First-principles data

compound	system	functional	remark	isotropic ⁷³Ge hyperfine constant [MHz]	⁷³Ge dipolar hyperfine constant T (A∥ = a_iso + 2T) [MHz]
α-GaN	Fe-Ge pair (Fe_Ga–Ge_Ga), charge +1, spin 5/2, about Cs symmetry, nucleus: Ge with 4 N at 1.88 Å, part of the defect, 3.2 Å from the atom with the most spin	HSE	the isotropic part lacks core polarization	-0.96	-0.14